iron(II) molybdate (space group P-42_1m, No. 113) | r2SCAN+U | ρ_calc: 5.49 g/cc | energy relative to competing phases: 7 meV atom⁻¹ [measured: FeMoO4 (β (MnMoO4 type, monoclinic), C2/m): density 4.368 g/cm³ (X-ray density)]
Tl2CuNiCl6 (space group Cmmm) | r2SCAN linear response | Curie-Weiss temperature from linear response: -403 K
Cr5O12 (space group P622) | r2SCAN+U | ρ_calc: 2.97 g/cc | energy relative to competing phases: 114 meV atom⁻¹
AuTaBr8 (space group P-1, No. 2) | DFT-HSE06 | calculated direct gap E_g^dir: 2.21 eV